At the PBEsol on HSE06 geometries level, B on Ga's site next to B on Ga's site in wurtzite GaN in P63mc (charge +1, spin 1/2, about C1 symmetry, nucleus: Ga with 4 N at 1.93 to 1.99 Å, 4.36 Å from the atom with the most spin) (remark: the isotropic part lacks core polarization) shows a gallium-69 contact hyperfine constant of 37.0 MHz and a b(⁶⁹Ga) (axial hf term, A∥ = a + 2b) of 9.61 MHz.